Computed values

[Boltzmann equation in r²SCAN+rVV10] V₃Mn₂O₈ (#186), temperature: 300: mean width of the phonons, as a share of their frequency, at 300 K by the Boltzmann equation in r2SCAN = 2.95 %, share of the lattice thermal conductivity that is tunnelling between modes at 300 K by the Boltzmann equation in r2SCAN = 12.47 %
[Boltzmann equation in r²SCAN+rVV10] SbN₃Cl₄ (#14): mean width of the phonons, as a share of their frequency, at 300 K by the Boltzmann equation in r2SCAN = 22.47 %
[Boltzmann equation in r²SCAN+rVV10] Hg4ZnTe5 (R3m): mean width of the phonons, as a share of their frequency, at 300 K by the Boltzmann equation in r2SCAN = 9.46 %
[Boltzmann equation in r²SCAN] MgAg₂GeO₄ (#82): mean width of the phonons, as a share of their frequency, at 300 K by the Boltzmann equation in r2SCAN = 10.90 %
[Boltzmann equation in r²SCAN] In₂Ge₂O₇ (indium germanate) (#12), temperature: 300, grain: 20: mean width of the phonons, as a share of their frequency, at 300 K by the Boltzmann equation in r2SCAN = 12.09 %
[Boltzmann equation in r²SCAN] Cu₃Er₂RbS₅ (#63): mean width of the phonons, as a share of their frequency, at 300 K by the Boltzmann equation in r2SCAN = 12.90 %
[Boltzmann equation in r²SCAN] LaCuOSe (lanthanum copper oxyselenide) (#129): mean width of the phonons, as a share of their frequency, at 300 K by the Boltzmann equation in r2SCAN = 19.49 %
[Boltzmann equation in r²SCAN] CuGeAsTe (#31), temperature: 300: mean width of the phonons, as a share of their frequency, at 300 K by the Boltzmann equation in r2SCAN = 0.91 %, share of the lattice thermal conductivity that is tunnelling between modes at 300 K by the Boltzmann equation in r2SCAN = 0.84 %
[Boltzmann equation in r²SCAN+rVV10] SrLi₂Br₄ (#62), temperature: 300: mean width of the phonons, as a share of their frequency, at 300 K by the Boltzmann equation in r2SCAN = 24.05 %
[Boltzmann equation in r²SCAN+rVV10] InCu₂S₃ (#9), temperature: 300: mean width of the phonons, as a share of their frequency, at 300 K by the Boltzmann equation in r2SCAN = 1.08 %, share of the lattice thermal conductivity that is tunnelling between modes at 300 K by the Boltzmann equation in r2SCAN = 1.07 %
[Boltzmann equation in r²SCAN+rVV10] Tl₃TaSe₄ (thallium tantalum selenide) (#217): mean width of the phonons, as a share of their frequency, at 300 K by the Boltzmann equation in r2SCAN = 15.76 %
[Boltzmann equation in r²SCAN] MnCd₃Te₄ (#121), temperature: 300: mean width of the phonons, as a share of their frequency, at 300 K by the Boltzmann equation in r2SCAN = 1.96 %, share of the lattice thermal conductivity that is tunnelling between modes at 300 K by the Boltzmann equation in r2SCAN = 1.82 %
[Boltzmann equation in r²SCAN+rVV10] NaInTe2 (I4/mcm): mean width of the phonons, as a share of their frequency, at 300 K by the Boltzmann equation in r2SCAN = 10.50 %
[Boltzmann equation in r²SCAN] HgMg₂Te₃ (#9): mean width of the phonons, as a share of their frequency, at 300 K by the Boltzmann equation in r2SCAN = 2.59 %, mean lattice thermal conductivity in r2SCAN at 300 K = 1.36 W/(m K)
[Boltzmann equation in r²SCAN+rVV10] AgSbTe (C2/m): mean width of the phonons, as a share of their frequency, at 300 K by the Boltzmann equation in r2SCAN = 23.30 %
[Boltzmann equation in r²SCAN] BiLaSe (#129), temperature: 300, grain: 20: mean width of the phonons, as a share of their frequency, at 300 K by the Boltzmann equation in r2SCAN = 1.41 %, share of the lattice thermal conductivity that is tunnelling between modes at 300 K by the Boltzmann equation in r2SCAN = 2.93 %
[Boltzmann equation in r²SCAN+rVV10] beta-arsenic tritelluride (#166): mean width of the phonons, as a share of their frequency, at 300 K by the Boltzmann equation in r2SCAN = 38.00 %
[Boltzmann equation in r²SCAN] ULi₄O₅ (#87): mean width of the phonons, as a share of their frequency, at 300 K by the Boltzmann equation in r2SCAN = 11.61 %
[Boltzmann equation in r²SCAN] alpha-iron trifluoride, temperature: 300, grain: 20: mean width of the phonons, as a share of their frequency, at 300 K by the Boltzmann equation in r2SCAN = 2.98 %, share of the lattice thermal conductivity that is tunnelling between modes at 300 K by the Boltzmann equation in r2SCAN = 8.61 %
[Boltzmann equation in r²SCAN] RbSc(SeO3)2 (P63mc): mean width of the phonons, as a share of their frequency, at 300 K by the Boltzmann equation in r2SCAN = 12.52 %
[Boltzmann equation in r²SCAN+D4] Sb2Se2S (R-3m): mean width of the phonons, as a share of their frequency, at 300 K by the Boltzmann equation in r2SCAN = 29.77 %
[Boltzmann equation in r²SCAN+rVV10] Tm₂C₂Te (#12), temperature: 300: mean width of the phonons, as a share of their frequency, at 300 K by the Boltzmann equation in r2SCAN = 1.43 %, share of the lattice thermal conductivity that is tunnelling between modes at 300 K by the Boltzmann equation in r2SCAN = 0.85 %
[Boltzmann equation in r²SCAN] Mg₂Na₂Si₅O₁₃ (#12), temperature: 300: mean width of the phonons, as a share of their frequency, at 300 K by the Boltzmann equation in r2SCAN = 2.90 %, share of the lattice thermal conductivity that is tunnelling between modes at 300 K by the Boltzmann equation in r2SCAN = 39.00 %
[Boltzmann equation in r²SCAN] Sc2InO (P63/mmc), temperature: 300: mean width of the phonons, as a share of their frequency, at 300 K by the Boltzmann equation in r2SCAN = 0.72 %, share of the lattice thermal conductivity that is tunnelling between modes at 300 K by the Boltzmann equation in r2SCAN = 0.58 %
[Boltzmann equation in r²SCAN] BiHgO3 (R3): mean width of the phonons, as a share of their frequency, at 300 K by the Boltzmann equation in r2SCAN = 14.50 %
[Boltzmann equation in r²SCAN+rVV10] Ag₂ICl₂ (#71): mean width of the phonons, as a share of their frequency, at 300 K by the Boltzmann equation in r2SCAN = 7.80 %
[Boltzmann equation in r²SCAN] Tl2MgSiTe4 (I-42m): mean width of the phonons, as a share of their frequency, at 300 K by the Boltzmann equation in r2SCAN = 17.94 %
[Boltzmann equation in r²SCAN+rVV10] SnIn₂Se₄ (#12): mean width of the phonons, as a share of their frequency, at 300 K by the Boltzmann equation in r2SCAN = 10.05 %
[Boltzmann equation in r²SCAN+rVV10] LiVCl4 (P2/c), temperature: 300: mean width of the phonons, as a share of their frequency, at 300 K by the Boltzmann equation in r2SCAN = 5.04 %, share of the lattice thermal conductivity that is tunnelling between modes at 300 K by the Boltzmann equation in r2SCAN = 9.44 %
[Boltzmann equation in r²SCAN] Zr₂Dy₂O₇ (#227): mean width of the phonons, as a share of their frequency, at 300 K by the Boltzmann equation in r2SCAN = 18.51 %
[Boltzmann equation in r²SCAN] ZnAg₂SiO₄ (#7): mean width of the phonons, as a share of their frequency, at 300 K by the Boltzmann equation in r2SCAN = 8.50 %
[Boltzmann equation in r²SCAN+rVV10] Y₅Te₄I (#87), temperature: 300: mean width of the phonons, as a share of their frequency, at 300 K by the Boltzmann equation in r2SCAN = 5.80 %, share of the lattice thermal conductivity that is tunnelling between modes at 300 K by the Boltzmann equation in r2SCAN = 14.70 %